InSb(110) (F-43m)/AlGaAs2(112) (P-4m2) [zincblende (110)] interface by r2SCAN+rVV10 → W_sep 0.644 J m-2, shortest nearest-neighbor distance across the interface 2.64 Å, dipole potential step across the interface -0.290 eV
Pnma SrGd2O4(001) on R-3m AgInO2(01-12) by r2SCAN+rVV10 → W_sep 1.21 J m-2, shortest nearest-neighbor distance across the interface 2.09 Å, dipole potential step across the interface -0.323 eV